{"formula": "α-quartz SiO2(10-10) (vicinal silanol density 7.6 nm⁻²)", "case": "C atom (in C5H16NSi, which has no bond to the surface; bonded to 3 H and Si; C-Si 1.86 Å) of reacted SiMe3(NMe2) (turned into C5H16NSi (with H from the slab, with no bond to the surface)), coverage 0.76 per nm²", "xc": "r2SCAN ΔSCF on r2SCAN+rVV10 geometries", "remark": "not checked against measurements; other products may be lower", "C 1s BE shift referenced to C attached to 3 H and one Si in TMSDMA vapor [eV]": 1.33, "C 1s core-level shift in the initial-state approximation, referenced to C bonded to 3 H and Si in gaseous Me3SiNMe2 [eV]": 1.88, "final-state (relaxation) part of the C 1s binding-energy shift vs C bound to 3 H and one Si in gaseous (dimethylamino)trimethylsilane [eV]": -0.55}
{"formula": "excess Ir atom in non-crystalline SrTiO3", "case": "charge 0, mean over cells", "xc": "r2SCAN", "remark": "a learned potential made the glass", "Bader charge on the iridium (Ir) atom before migration [e]": -0.08, "total magnetic moment in the initial state of migration [Bohr magnetons]": 1, "nearest-neighbor distance of Ir in the initial state of migration [Å]": 1.94, "strain energy of the amorphous host at the initial state of the hop [eV]": 1.27}